[r2SCAN+rVV10] a free-standing (-111) film of 3 cation layers cut from monoclinic (P21/c) ZrO2, with 4 × (O replaced by 2 F) on each face per 44 Å² cell (remark: not checked against measurements): average metal–oxygen bond distance for surface O bonded to 3 cations = 2.07 Å, mean QTAIM charge of surface O with 3 nearest-neighbour cations = -1.26 e, average metal–oxygen bond distance for surface O bonded to 4 cations = 2.20 Å, mean QTAIM charge of surface O with 4 nearest-neighbour cations = -1.32 e
[r2SCAN+rVV10] amorphous SiO2 of ordinary density, built by bond switching, one Ne atom, at one cell's bottleneck, in a ring of 8 Si and 8 O atoms, centred 2.15 Å from the nearest atom of the undisturbed glass, closest contact Ne to O 2.43 Å, at the transition state (remark: the glass is a bond-switching model): harmonic wavenumber ν̃ of the highest-frequency guest mode in a rigid glass matrix = 270 cm-1, 2nd highest harmonic frequency of the guest (host atoms fixed) = 110 cm-1
[rev-vdW-DF2] the reaction BN(C(CH3)(NCH3))(CH3)* → Me-amd* + B* on Ru(10-15), Me-amd: N,N'-dimethylacetamidinate (remark: not checked against measurements): ΔrE for separately adsorbed species = 0.06 eV
[PBEsol on HSE06 geometries] diamond cubic Si (Fd-3m), interstitial Au, charge 0, spin 1/2, about Td symmetry, nucleus: Si with 4 Si at 2.34 to 2.35 Å, 4.83 Å from the atom with the most spin, mean of 4 alike (remark: this charge is never the stable one; probably depends on the cell's size): spin-up minus spin-down electron count in the atom's Voronoi cell = 0.032 electrons
[r2SCAN-D4//ωB97X-D3(BJ)] cleavage of the TaClBr2–Br bond in gas-phase TaClBr3 (remark: not checked against measurements; a ground state's spin is unsure): energy required to break the bond at T = 0 K = 3.91 eV
[LAK on r2SCAN geometries] a-InGaZnO4 (cooling rate 270 K/ps), Ga atom (neighbours O at 1.84, 1.86, 2.01 and 2.13 Å; H at 1.65 Å; nearest metal Zn at 3.00 Å; 1.65 Å from the defect) at an O vacancy holding two H (charge +2; as one H on metal and a hydroxyl; the missing O was bonded to 2 In, 1 Ga and 1 Zn; nearest metals Ga at 1.7 Å, Zn at 2.2 Å, In at 2.3 Å, In at 2.3 Å and In at 3.7 Å) (remark: such values missed their lab check; a learned potential made the glass): ⁷¹Ga quadrupole coupling constant (C_Q) = -20.0 MHz, electric-field-gradient (EFG) asymmetry η = 0.60
[r²SCAN] amorphous-phase In2O3, In atom (bonded to 5 O; 3.60 Å from the defect) at interstitial H (charge +1; as a hydroxyl; nearest metals In at 2.6 Å, In at 2.8 Å, In at 2.9 Å, In at 3.2 Å and In at 3.3 Å) (remark: not checked against measurements; a learned potential made the glass; without the cell's charged background, about 0.2 eV higher per unit of positive charge; with the core hole its sign may differ): initial-state In 1s core-level binding energy shift relative to the In average in the defect-free film = 0.28 eV, In 1s binding energy shift in the initial-state approximation, relative to the same atom without the defect = 0.01 eV
[r2SCAN + a Boltzmann size-effect model] C54 TiSi2 (Fddd), (101) top surface, current along [10-1], single crystal with fully diffuse surfaces, with a the shortest axis and c the longest (remark: not checked against measurements; its bulk resistivity comes from a calculation that missed its lab check): line resistivity at 295 K (5 nm CD, aspect ratio 1) = 32.1 μΩ cm, line resistivity at 295 K (10 nm CD, aspect ratio 1) = 22.0 μΩ cm, line resistivity at 295 K (20 nm CD, aspect ratio 1) = 16.6 μΩ cm
[a collision-limit estimate on CCSD(T)//PBE0-D3(BJ)] gas-phase reaction Te(nPr)Cl → TeCl + nPr (remark: not checked against measurements; spin-orbit coupling is treated only roughly): log10 of the upper limit to the high-pressure-limit rate constant (s⁻¹) at 200 °C = -5.8, log10 of the upper limit to the high-pressure-limit rate constant (s⁻¹) at 300 °C = -1.6, log10 of the upper limit to the high-pressure-limit rate constant (s⁻¹) at 400 °C = 1.4
[rev-vdW-DF2 on r2SCAN+rVV10 geometries] free-standing h-BN monolayer with one N vacancy and one Si atom on its surface, the relaxed defect's two sides differ, and one is called the upper, where it lands from below: total spin moment Ms = 1 Bohr magnetons
[r2SCAN-D4//ωB97X-D3(BJ)] the gas-phase dissociative ionization e⁻ + MnCl(CO)4 → Mn(CO)4 + Cl⁺ + 2 e⁻ (remark: not checked against measurements; a ground state's spin is unsure): thermochemical threshold Eth(0 K) = 16.83 eV
[HSE06 on r2SCAN geometries] amorphous 3:1:2 indium-gallium-zinc oxide, Zn atom (bonded to 5 O at 1.94 to 2.39 Å), melt-quench model no. 1, without defects (remark: such values missed their lab check; a learned potential made the glass): ⁶⁷Zn quadrupolar coupling constant C_Q = -14.8 MHz
[rev-vdW-DF2] the reaction CH2CH* → CH2* + CH* on Mo(321) (remark: the barrier may be too low, as DFT didn't follow the whole path): r‡(C–C), breaking bond = 2.10 Å, abs(ν_imag) at the TS, rigid slab = 259 cm-1, net QTAIM charge on the adsorbate in the transition state = -1.40 e, ZPVE correction to the forward barrier height = -0.08 eV
[HSE06] Cu substitutional at the W site of freestanding single-layer 2H-WS2 (remark: such sites, shapes and spins missed their lab check): total spin moment, charge state +1 = 0.0 Bohr magnetons, shortest Cu–S interatomic distance at charge +1 = 2.27 Å, Bader net charge on copper in charge state +1 = 0.54 e, shortest Cu–S interatomic distance at charge 0 = 2.29 Å, Bader net charge on copper in charge state 0 = 0.55 e, shortest Cu–S interatomic distance at charge -1 = 2.31 Å
[r2SCAN-D4//ωB97X-D3(BJ)] gas-phase abstraction Ni(tmeda)Cl2 + SiH3 → Ni(tmeda)Cl + SiH3Cl, tmeda: tetramethylethylenediamine (remark: the same calculation in ωB97M-V missed its lab check on transition metals' reaction enthalpies): ΔH of reaction at 298 K = -78.6 kJ mol⁻¹
[r²SCAN] tetragonal lanthanum gold silicide LaAu2Si2 (I4/mmm), r2SCAN-relaxed structure: Sharvin conductance per unit area through the (001) plane = 0.433 ×10¹⁵ S/m², Sharvin conductance per unit area through the (100) plane = 0.425 ×10¹⁵ S/m², Sharvin conductance per unit area through the (110) plane = 0.416 ×10¹⁵ S/m², Sharvin conductance per unit area through the (101) plane = 0.430 ×10¹⁵ S/m², Sharvin conductance per unit area through the (111) plane = 0.423 ×10¹⁵ S/m²